Within r²SCAN, a two-dimensional structure of rhombohedral Cl3Cr (layer count 2) is found to have a m_h* (harmonic average over directions) of 2.592 mₑ and a largest local spin magnetic moment μ_spin of 2.956 μ_B.
Within GGA-PBEsol, the (001) facet of monoclinic BaHfLa2O6 [P2_1/c, No. 14] (4.4 Å thick) is found to have a surface formation energy of 1.26 J/m^2.
Within LDA, a magnesium-for-lithium substitution (Mg(Li)) in tetragonal AlLi [I4_1/amd, No. 141] (-0.75% (001) epitaxial strain, dopant fraction 1/16) is found to have a density of electronic states g(E) within roughly 0.4 eV on either side of the Fermi level of 0.223 states/eV per atom.
A neutral lithium monovacancy (V(Li)) in rhombohedral AlLiO6Sn2 [R3, No. 146] (40-atom host supercell, chemical potentials taken from the elemental phases) was studied in PET-OMat-S (machine-learned potential), where its ΔE_f equals 4.76 eV.
The (100) facet of orthorhombic O2SZn3 [Imm2, No. 44] (3.5 Å thick) was studied in GGA-PBE, where its CBM depth below vacuum equals 3.71 eV.
Within HSE06@PBE, the (110) facet of thortveitite-type As2Mg2O7 (10.3 Å thick) is found to have a CBM depth below vacuum of 3.99 eV.
The (11-20) facet of trigonal CdTe3Zn2 [P3m1, No. 156] (6.7 Å thick) was studied in GGA-PBE, where its mean nearest-neighbor separation equals 2.666 Å, its slab thickness d between the centres of the outermost atoms equals 5.108 Å and its separation of the closest pair of atoms equals 2.615 Å.
Within r²SCAN, the (110) surface of Co2CrSi [Fm-3m] (8.0 Å film) is found to have a net spin moment of 1.01 Bohr magnetons per atom.